compound & symmetry & system & functional & remark & result \\
\hline
ZrSi$_2$ & Cmcm & Bi diffusion via vacancies, replacing Si, paired with a vacancy on the Si sublattice, axis lengths c < a < b & RPBE on r2SCAN geometries & not checked against measurements; activation energies built on it missed their lab check & migration barrier E$_m$ (∥ [100]) 0.97 eV; upper-bound migration barrier for diffusion in the (010) plane 0.99 eV; upper limit on the migration energy for diffusion in all three dimensions 2.61 eV; maximum saddle-point energy of the dopant-moving jumps, with the lowest dopant–vacancy pair as zero 0.34 eV \\
diffusion of the pair of substitutional Al and a vacancy on Si sites along the (114)[1-10] symmetric tilt grain boundary in C11b WSi2 & - & - & r2SCAN meta-GGA & not checked against measurements & ΔE$_m$ ([1$\bar{1}$0]) 1.80 eV; ΔE$_m$ ([22$\bar{1}$]) 3.13 eV; minimum migration barrier over directions, relative to the bulk value 1.14 eV; migration barrier in the easiest direction minus the bulk's, plus the segregation energy -0.86 eV \\
Ni & - & migration of the Zr$_{\mathrm{Ni}}$–V$_{\mathrm{Ni}}$ pair, path: the lowest for long-range travel & DFT (PBEsol) & - & migration barrier 1.36 eV \\
V$_2$N & P$\bar{3}$1m & Ta diffusing interstitially & optB86b-vdW on r2SCAN geometries & not checked against measurements; a lower path may be missing & E$_m$ in the (001) plane 1.76 eV; upper limit on the migration energy for diffusion in all three dimensions 2.63 eV; highest saddle-point energy along the Ta diffusion path relative to bulk Ta 7.13 eV; migration barrier for purely interstitial diffusion, without occupying a host lattice site 2.48 eV \\
diffusion of the interstitial N along the coincidence interface of C54 TiSi2(001) with two sheets of graphene & - & matched at 1:4 surface cells, rotated by 0.1°, graphene strained by -2.8% and -3.4%, with a the shortest axis and c the longest & RPBE+D4 & the same calculation in r2SCAN missed its lab check; an idealized interface & ΔE$_m$ ([110]) 1.61 eV; in-plane diffusion barrier normal to [110] 1.61 eV; minimum migration barrier over directions, relative to the bulk value 0.71 eV; migration barrier in the easiest direction minus the bulk's, plus the segregation energy -1.23 eV \\
HfN & Fm$\bar{3}$m & In diffusion via vacancies, substitutional on the N site, paired with V_N & optB86b-vdW on r2SCAN geometries & not checked against measurements; activation energies built on it missed their lab check & E$_m$ (3D) 3.23 eV; maximum saddle-point energy of the dopant-moving jumps, with the lowest dopant–vacancy pair as zero 2.69 eV \\
Ta$_2$AlC & P6$_3$/mmc & Mg diffusion via vacancies, substitutional on the Al site, paired with V_Al & RPBE on r2SCAN geometries & not checked against measurements; activation energies built on it missed their lab check & E$_m$ in the (001) plane 0.80 eV; maximum saddle-point energy of the dopant-moving jumps, with the lowest dopant–vacancy pair as zero 0.80 eV \\
NbB$_2$ & P6/mmm & Ag diffusing interstitially & HSE06 on r2SCAN geometries & not checked against measurements; a hybrid on so coarse a k-mesh is unreliable in a metal & E$_m$ in the (001) plane 4.09 eV \\
diffusion of the interstitial H in bulk Pnma NiSi & - & - & RPBE+D4 & the same calculation in r2SCAN missed its lab check & migration energy 0.37 eV \\
RuSi & Pm$\bar{3}$m & Na diffusion via vacancies, substitutional on the Si site, paired with V_Si & r2SCAN meta-GGA & not checked against measurements; activation energies built on it missed their lab check & E$_m$ (3D) 2.31 eV; maximum saddle-point energy of the dopant-moving jumps, with the lowest dopant–vacancy pair as zero 2.31 eV \\
Ag & Fm$\bar{3}$m & Rh diffusion via vacancies, substitutional on the Ag site, paired with V_Ag & PBEsol on r2SCAN geometries & not checked against measurements & E$_m$ (3D) 1.32 eV; maximum saddle-point energy of the dopant-moving jumps, with the lowest dopant–vacancy pair as zero 1.32 eV; solute–vacancy binding energy (positive = attractive) 0.02 eV \\
TaB$_2$ & P6/mmm & Pt diffusion via vacancies, substitutional on the Ta site, paired with V_Ta & optB86b-vdW on r2SCAN geometries & not checked against measurements; activation energies built on it missed their lab check & E$_m$ in the (001) plane 5.00 eV; upper limit on the migration energy for diffusion in all three dimensions 7.51 eV; maximum saddle-point energy of the dopant-moving jumps, with the lowest dopant–vacancy pair as zero 5.00 eV \\
TiSi & Pnma & Li migration by the interstitial mechanism, axes b < c < a & optB86b-vdW on r2SCAN geometries & not checked against measurements & migration barrier E$_m$ (∥ [010]) 1.61 eV; E$_m$ (3D) 2.03 eV; highest saddle-point energy along the Li diffusion path relative to bulk Li 4.26 eV \\
hexagonal La$_2$O$_3$ & P$\bar{3}$m1 & Pd diffusing interstitially, path: the lowest for long-range travel within one plane, charge +2 & r2SCAN meta-GGA & not checked against measurements & migration barrier 1.74 eV \\
zinc-blende GaSb & F-43m & B migration by the interstitial mechanism, path: the lowest for long-range travel, charge +1 & r2SCAN meta-GGA & not checked against measurements & migration barrier 0.75 eV \\
diffusion of the interstitial O along the coincidence interface of C54 TiSi2(001) with Ru(0001) & - & matched at 1:3 surface cells, rotated by 29.9°, Ru strained by 2% and 1.4%, with a the shortest axis and c the longest & DFT (PBEsol) & the same calculation in r2SCAN missed its lab check; an idealized interface & ΔE$_m$ ([110]) 0.62 eV; in-plane diffusion barrier normal to [110] 0.62 eV; minimum migration barrier over directions, relative to the bulk value 0.26 eV; migration barrier in the easiest direction minus the bulk's, plus the segregation energy -0.32 eV \\